DFT-r2SCAN gives Pd4Si (P4/nmm) (+2.4% [100]/[001] shear strain) a density of states within about 0.2 eV of the Fermi level of 0.366 states/eV per atom, an energy relative to the unstrained cell of 1.417 meV/atom and a shear stress of 1.230 GPa.
DFT-r2SCAN predicts that WLuO4 (Cmmm) (in the ScWO4 lattice) has a density of states within about 0.2 eV of the Fermi level of 0.231 states/eV per atom.
DFT (LDA) gives nickel trialuminide (NiAl3) (Pmmm) (-2.4% biaxial strain parallel to (010), zero out-of-plane strain) a density of states within about 0.2 eV of the Fermi level of 0.396 states/eV per atom and a mean Fermi velocity of 7.350 10⁵ m/s.
DFT-PBEsol predicts that Cs2WCl4I2 (I4/mmm) has a density of states within about 0.2 eV of the Fermi level of 1.269 states/eV per atom.